DFT results

LaPdAu (P-62m) by r²SCAN -> mean Bader atomic volume of lanthanum 20.9 Å3, mean Bader atomic volume of palladium 21.4 Å3, mean Bader atomic volume of gold 25.2 Å3
AgOsOCl4 (P-1) by r²SCAN+rVV10 -> number of 3p electrons per chlorine atom in filled states 5.4, mean energy of the filled chlorine 3p states measured from the Fermi level -3.13 eV
LiBiCoF6 (P-31c) by r²SCAN+U -> largest sphere-integrated spin magnetisation 2.64 Bohr magnetons
GaCr5S8 (Cm) by r²SCAN -> hole effective mass along the b axis 2.4 m_0, hole effective mass mh* at 10° from [100] 3.2 m_0, mh* (10° from c*) 4.9 m_0
Sc2Ni2Au (No. 127) by r²SCAN -> interband contribution to ε2 at 0.5 eV 69, interband contribution to ε2 at 0.75 eV 45, interband contribution to ε2 at 1 eV 30, interband contribution to ε2 at 1.25 eV 29, interband contribution to ε2 at 1.5 eV 22, interband contribution to ε2 at 2 eV 18
ZrGe2O6 (P-31m) by r²SCAN -> Zr-site Vzz -4.59 ×10²¹ V/m², asymmetry parameter η of the Zr EFG tensor 0.00, magnitude of e²qQ/h at the Zr site 19.6 MHz, frequency of the uppermost Zr NQR line 5.87 MHz, Ge-site Vzz 1.48 ×10²¹ V/m², asymmetry parameter η of the Ge EFG tensor 0.00
C8H7NO4S (No. 2) by r²SCAN+rVV10 -> convex hull distance ΔE_hull 351 meV per atom, cohesive energy 4.89 eV atom⁻¹, mass per unit volume 1.72 g cm⁻³
Mn2VAl (P4/mmm) by r²SCAN -> Re(ε) at 633 nm 4.9, absorptive part ε2 of the complex permittivity for 633 nm light 20
SrCaLaBiO6 (No. 118) by r²SCAN -> mean Bader atomic volume of strontium 17.7 Å3, mean Bader atomic volume of calcium 10.7 Å3, mean Bader atomic volume of lanthanum 19.9 Å3, mean Bader atomic volume of bismuth 11.8 Å3, mean Bader atomic volume of oxygen 14.7 Å3
Cu2PdF6 (No. 15) by r²SCAN+U -> enthalpy of formation -1.61 eV atom⁻¹
CaSn2S3 (No. 139) by r²SCAN -> cell volume per atom 24.2 Å³ per atom
Y2Ru5ZnB2 (No. 127) by r²SCAN -> lightness in the CIE L*a*b* color space 76, CIELAB a* (+ red, − green) 6, color parameter b* 9, C* value in CIELAB color space 10
YRhAgAu (Pmmm) by r²SCAN -> lightness in the CIE L*a*b* color space 80, CIELAB a* (+ red, − green) 0.00, color parameter b* -1, C* value in CIELAB color space 1
Y6BSe5 (No. 12) by r²SCAN -> average imaginary part of the interband relative permittivity (800–2500 nm) 5.3
Ac2CdMnO6 (C2/m) by r²SCAN+U -> separation of the two highest valence bands in the VBM spin channel 0.00 eV
LaNiAuSi2 (No. 119) by r²SCAN -> mean Bader atomic volume of lanthanum 20.4 Å3, mean Bader atomic volume of nickel 14.4 Å3, mean Bader atomic volume of gold 22.0 Å3, mean Bader atomic volume of silicon 16.3 Å3
YPdAl3 (Pnma) by r²SCAN -> hyperbolic bandwidth 0.00 eV, average imaginary part of the interband relative permittivity (800–2500 nm) 34
Mn5S8 (C2/m) by r²SCAN -> mean Bader atomic volume of manganese 9.6 Å3, mean Bader atomic volume of sulfur 23.7 Å3
Sr12Mn6O23 (No. 2) by r²SCAN+U -> C11 239 GPa, C12 74.7 GPa, C13 70.8 GPa, C22 224 GPa, C23 81.5 GPa, C33 219 GPa
K2LiAgTe2 (Ibam) by r²SCAN+rVV10 -> hole effective mass along the c axis 0.59 m_0, hole effective mass along the a axis 0.69 m_0, hole effective mass along the b axis 24 m_0
Sc3OsO (No. 63) by r²SCAN -> interband contribution to ε2 at 3 eV 13, interband contribution to ε2 at 5 eV 9.3
Ba2MgPt4Sb3 (No. 115) by r²SCAN -> Re(ε) at 633 nm 0.65, absorptive part ε2 of the complex permittivity for 633 nm light 14
BiFe2InO6 (R3) by HSE06 -> computed band gap 2.79 eV
C12H9Cl4N2O2 (P-1) by r²SCAN+rVV10 -> computed band gap 0.90 eV